Computed values

| Crystal | Space group | Case | Theory | Result |
|---|---|---|---|---|
| ordered Sc₀.₅In₀.₅N | P3m1 | neutral interstitial N (Nᵢ), 36-atom simulation cell | DFT-PBEsol | max. displacement of host atoms 0.469 Å |
| Ga3Al2As2P3 | Cm | - | PET-OMAD-S (machine-learned potential) | isotropic shear modulus μ (Hill approximation) 40.56 GPa; VRH Young's modulus 102.8 GPa; maximum zone-centre vibrational frequency of the computational cell 420.1 cm⁻¹; ΔE_mix vs. Cm Ga₃Al₂P₅ and Cm Ga₃Al₂As₅ 8.431 meV atom⁻¹ |